Calculated properties

According to DFT-LDA, a bilayer of ZrSSe (Se-Zr-S from the bottom) on SnSe2 in AbC AbC stacking (sites lettered from the bottom, anions in capitals, strained to a common lattice) (remark: not checked against measurements) has a VBM energy with the top-side vacuum level set to zero of -5.872 eV and a conduction band edge with respect to the vacuum level above the slab of -5.428 eV.

At the HSE06 on r2SCAN+rVV10 geometries level, a bilayer of ZrSSe (Se-Zr-S from the bottom) on PtSe2 in AbC AcB stacking (sites lettered from the bottom, anions in capitals, strained to a common lattice) (remark: not checked against measurements) shows a VB edge position at Γ relative to E_vac on the upper side of -5.983 eV, a wavefunction weight on layer 1 from the bottom at the valence band edge Ev of 99 %, a wavefunction weight on layer 2 from the bottom at the valence band edge Ev of 1 %, a conduction band edge at M with respect to the vacuum level above the slab of -5.005 eV, a fraction of the CBM state localized on layer 1 from the bottom of 1 % and a fraction of the CBM state localized on layer 2 from the bottom of 99 %.

According to DFT-LDA, a bilayer of GaSe-type Ga2SSe (S-Ga-Ga-Se from the bottom) on H-MoTe2 in AbA BaaB stacking (sites labeled bottom to top, uppercase for anions and lowercase for cations, strained to the same lattice parameter) (remark: not checked against measurements) has a VBM energy with the top-side vacuum level set to zero of -5.035 eV and a conduction band edge with respect to the vacuum level above the slab of -3.954 eV.

According to PBEsol with spin-orbit coupling, SnS-type Janus monolayer Ge2SSe having Ge–S atoms on the top face and Ge–Se atoms on the bottom face (polar initial guess, then relaxed) (remark: not checked against measurements) has a valence band maximum relative to the vacuum above, at 0.80 of the way from Γ to X of -4.412 eV and a CBM at 0.81 of Γ→Y vs. vacuum (top surface) of -3.426 eV.